BaGaBi2 [I4/mmm], (105) surface
functional: r2SCAN+rVV10
electron work function: 3.57 eV

Mg2Ag6Ga3 [P-1], (100) surface
functional: r2SCAN
electron work function: 4.21 eV

CeMoN2 [Pnma], (103) surface
functional: r2SCAN
electron work function: 3.26 eV

Pd8CuAu2 [C2/m], (31-1) surface
functional: r2SCAN
electron work function: 5.00 eV

Ag6ZnGa [P4/mmm], (113) surface
functional: r2SCAN
electron work function: 4.42 eV

Zr3IrN [Cmcm], (110) surface
functional: r2SCAN
electron work function: 3.31 eV

Tb2Ni2Zn [Immm], (001) surface, without spin polarization
functional: PBEsol
electron work function: 2.65 eV

TiVB4 [P6/mmm], (10-12) surface
functional: r2SCAN
electron work function: 4.52 eV

Zr2TaGe2 [P4/mbm], (221) surface
functional: r2SCAN+rVV10
electron work function: 4.04 eV

Ca2AgGa7 [P-4m2], (110) surface
functional: r2SCAN
electron work function: 3.92 eV

In3S4 [R-3m], (0001) surface
functional: r2SCAN+rVV10
electron work function: 5.31 eV

GdAl2Si2 [P-3m1], (10-13) surface
functional: r2SCAN
electron work function: 4.17 eV

Lu6Al2C [P4/mmm], (201) surface
functional: r2SCAN+rVV10
electron work function: 3.26 eV

BiInTe [P-3m1], (01-15) surface
functional: r2SCAN
electron work function: 3.94 eV

Zr5NiSn3 [P63/mcm], (10-12) surface, no spin
functional: PBEsol
electron work function: 4.07 eV

Nb4Ru [C2/m], (40-1) surface
functional: r2SCAN
electron work function: 4.52 eV

SrAg2Bi2 [P4/nmm], (201) surface
functional: r2SCAN+rVV10
electron work function: 3.74 eV

HfZr5C5 [C2/m], (010) surface
functional: r2SCAN
electron work function: 3.53 eV

Sc3TlB [Pm-3m], (110) surface
functional: PBEsol
electron work function: 2.92 eV

V6AuAl [Pm-3], (211) surface
functional: r2SCAN
electron work function: 4.01 eV

Sc5ZrC4 [C2/m], (001) surface
functional: r2SCAN
electron work function: 2.88 eV

PuPd2Si2 [I4/mmm], (103) surface
functional: r2SCAN
electron work function: 4.00 eV

CaPd4Si2 [P42/mnm], (110) surface
functional: r2SCAN
electron work function: 4.69 eV

SrPd2Pt3 [P6/mmm], (11-21) surface
functional: r2SCAN
electron work function: 4.47 eV